DFT results

Formula & Space group & System & Method & Remark & Result \\
\hline
tetragonal YCu2O4 & I4_1/a, tetragonal & neutral point defect V_Y, Y-rich growth conditions & DFT-r2SCAN & - & unrelaxed defect formation energy 13.42 eV; net moment change 1 μ_B \\
monoclinic SrAs2O4 & C2, monoclinic & (60-1) facet, terminated by As (out of SrAsO), with O, AsO, O, SrAsO, O, AsO, O, SrO (out of SrAsO) and SrAsO beneath & r2SCAN+rVV10 & - & E − E_VBM of occupied surface states 0.19 eV; isotropic surface stress f (tensile positive) 0.1 N/m \\
triclinic Au3ScO6 & P-1, triclinic & point defect Cr_Sc, host decomposition products as atomic reservoirs & r2SCAN with HSE06 band edges & - & formation energy with the Fermi level at midgap 0.81 eV \\
monoclinic europium(III) tungstate (Eu2W3O12) & C2/c, monoclinic & (001) facet, O-terminated, with WO beneath & DFT-r2SCAN & - & shift of the outer O atoms toward the vacuum, relative to the slab midplane 0.06 Å \\
tetragonal NdCoGe3 & I4mm, tetragonal & (100) facet, NdCoGe3-terminated, with NdCoGe3 beneath & DFT-r2SCAN & - & shift of the outer Nd atoms toward the vacuum, relative to the slab midplane -0.18 Å; shift of the outer Ge atoms toward the vacuum, relative to the slab midplane 0.10 Å; shift of the outer Co atoms toward the vacuum, relative to the slab midplane -0.19 Å \\
ScPd2Sn0.75Al0.25 & Fm-3m, cubic & random mixed crystal & DFT-r2SCAN & - & mean atomic volume 17.1 Å³ per atom \\
tetragonal bismuth trioxide (Bi2O3) & P-42_1c, tetragonal & point defect F_O, Wyckoff position 8e (0.18, 0.21, 0.55), at the chemical potential limit most favorable to the defect & r2SCAN with HSE06 band edges & - & formation energy with the Fermi level at midgap -0.87 eV \\
orthorhombic ScFe4Si2 & Pnnm, orthorhombic & (100) facet, Sc-terminated, with Fe beneath & DFT-r2SCAN & - & workfunction 3.27 eV \\
rhombohedral Ba2Mg(BO3)2 & R-3m, rhombohedral & point defect H_i, in the growth environment that most promotes this defect & r2SCAN with HSE06 band edges & - & E_f(q = +1, EF = E_VBM) -1.12 eV; E_f(q = -1, EF = E_VBM) 5.62 eV \\
orthorhombic platinum dibismuthide (PtBi2) & Pbca, orthorhombic & (001) facet, Bi-terminated, with Pt beneath & r2SCAN+rVV10 & - & isotropic surface stress f (tensile positive) -0.1 N/m \\
theta-aluminium oxide & C2/m, monoclinic & V_O-Ga_Al associate & DFT-HSE06 & - & metastable E(1+/0) - E_VBM 2.50 eV; metastable E_CBM - E(1+/0) 4.07 eV \\
monoclinic PdPtSe4 & P2/m, monoclinic & - & r2SCAN+rVV10 & - & single-layer electron affinity 4.96 eV; monolayer thickness t (top to bottom atomic plane) 2.66 Å; centre-to-centre layer separation in the crystal 5.01 Å; distance of closest approach between atoms of different layers 3.19 Å \\
Si2(CN2)N2 & Aea2 & Ge on C's site & r2SCAN with HSE06 band edges & further charges may be stable & no. of unpaired e⁻ (charge +1) 1; no. of unpaired e⁻ (charge 0) 0.00; no. of unpaired e⁻ (charge -1) 1; no. of unpaired e⁻ (charge -2) 0.00 \\
diamond-cubic Ge & Fd-3m & interstitial Ti & r2SCAN with HSE06 band edges & further charges may be stable & no. of unpaired e⁻ (charge +2) 2; no. of unpaired e⁻ (charge +1) 3 \\
Sr2BN2I & P21/m & (10-1) surface, ending in 2 I over Sr & DFT-r2SCAN & - & surface energy σ 0.43 J/m2 \\
tetragonal YPt3B & P4mm, tetragonal & (001) facet, Pt-terminated, with Y beneath & DFT-r2SCAN & - & workfunction 3.88 eV \\
orthorhombic CdGaON & Pca2_1, orthorhombic & point defect H_i, in the growth environment that most promotes this defect & r2SCAN with HSE06 band edges & - & formation energy with the Fermi level at midgap 0.22 eV \\
tetragonal Zn2SnSe4 & I-4, tetragonal & point defect N_Se, in the growth environment that most promotes this defect & r2SCAN+rVV10 with HSE06 band edges & further charges may be stable & E_f(q = 0, EF = E_VBM) 3.43 eV; E_f(q = -1, EF = E_VBM) 4.12 eV \\
rhombohedral tristrontium tungstate (Sr3WO6) & R-3, rhombohedral & point defect V_O, 18f (0.03, 0.18, 0.41) & r2SCAN with HSE06 band edges & further charges may be stable & no. of unpaired e⁻ (charge +2) 0.00; no. of unpaired e⁻ (charge +1) 1; no. of unpaired e⁻ (charge 0) 0.00 \\
Ba8Rh2Au3 & C2/m & - & DFT-r2SCAN & - & net spin moment 0.03 Bohr magnetons per atom \\
α-TiAu & - & (100) facet, TiAu-terminated, with TiAu beneath & DFT-r2SCAN & - & surface energy σ 2.01 J/m2 \\
monoclinic Pb3SI3Br & P2_1/m, monoclinic & (10-1) facet, terminated by I (out of PbIBr), with PbBr (out of PbIBr) and Pb beneath, from the bulk band edges & r2SCAN+rVV10 & - & electron affinity 3.99 eV \\
Heusler Ru2TiSn & Fm-3m & (110) surface, ending in Ru2TiSn over Ru2TiSn, from the bulk band edges & DFT-HSE06 & - & valence band maximum below the vacuum level 3.90 eV \\
monoclinic CeCoGa & C2/m, monoclinic & (20-1) facet, Ce-terminated, with Ga beneath & DFT-r2SCAN & - & isotropic surface stress f (tensile positive) 3.0 N/m \\
S4At2O15 & P1 & - & r2SCAN+rVV10 & - & monolayer thickness t (top to bottom atomic plane) 3.08 Å; centre-to-centre layer separation in the crystal 4.11 Å; distance of closest approach between atoms of different layers 2.75 Å \\
monoclinic Mn2TiO6 & C2/m, monoclinic & - & r2SCAN+U+rVV10 & - & distance to the convex hull 128 meV/atom; mass density 4.36 g/cm^3 \\
tetragonal Hg4BeSe5 & I-4, tetragonal & point defect N_Se, 8g (0.08, 0.82, 0.79) & r2SCAN+rVV10 with HSE06 band edges & further charges may be stable & E(1+/1-) - E_VBM 0.06 eV; E_CBM - E(1+/1-) 0.56 eV \\
triclinic Cu3Cr4(PO4)6 & P-1, triclinic & (01-1) facet, O-terminated, with a half layer of O, Cu and PO2 beneath, from the bulk band edges & r2SCAN+U & - & electron affinity 5.79 eV \\
ZrO2 & Pca21 & interstitial Ni & DFT-HSE06 & - & E(1+/0) - E_VBM 4.30 eV; E_CBM - E(1+/0) 1.21 eV; E(0/2-) - E_VBM 4.73 eV; E_CBM - E(0/2-) 0.78 eV \\
trigonal Ti6O & P-31c, trigonal & Co at infinite dilution & DFT-r2SCAN & it replaces Ti; with a chemical potential of -0.03 eV for the replaced atom & heat of solution with respect to the pure elemental solute 1.13 eV \\
Pb0.733Rh0.267Se & Fm-3m & random alloy & r2SCAN+rVV10 & The cell didn't keep the structure that is given, since its atoms moved up to 1.4 Å from their sites and it was strained by 7%, so its values are those of a distorted form & mean atomic volume 25.7 Å³ per atom \\
covellite CuS & P63/mmc & (10-10) surface, ending in Cu (out of Cu3S) over Cu2S (out of Cu3S) and 4 S & DFT-r2SCAN & - & shift of the outer Cu atoms toward the vacuum, relative to the slab midplane -1.64 Å \\